Calculated properties

According to scattering in proportion to the density of states in r2SCAN with spin-orbit coupling, SrCaGe (space group Pnma) (temperature: 300, doping: 20) has a thermopower at 300 K for electron doping of 10²⁰ cm⁻³ in the DOS scattering model of -20 μV/K and a p-type Seebeck coefficient S (10²⁰ cm⁻³, 300 K, DOS-proportional scattering) of 129 μV/K. At the scattering in proportion to the density of states in r2SCAN with spin-orbit coupling level, Cu2GeSe2S (space group Cc) (temperature: 300, doping: 20) shows a thermopower at 300 K for electron doping of 10²⁰ cm⁻³ in the DOS scattering model of 59 μV/K and a p-type Seebeck coefficient S (10²⁰ cm⁻³, 300 K, DOS-proportional scattering) of 74 μV/K. At the scattering in proportion to the density of states in r2SCAN level, DyCu3S3 (space group R-3) (temperature: 300, doping: 20) shows a thermopower at 300 K for electron doping of 10²⁰ cm⁻³ in the DOS scattering model of -141 μV/K and a p-type Seebeck coefficient S (10²⁰ cm⁻³, 300 K, DOS-proportional scattering) of 85 μV/K. According to scattering in proportion to the density of states in r2SCAN with spin-orbit coupling, chalcopyrite BeGeAs2 (temperature: 300, doping: 20) has a thermopower at 300 K for electron doping of 10²⁰ cm⁻³ in the DOS scattering model of -41 μV/K and a p-type Seebeck coefficient S (10²⁰ cm⁻³, 300 K, DOS-proportional scattering) of 46 μV/K.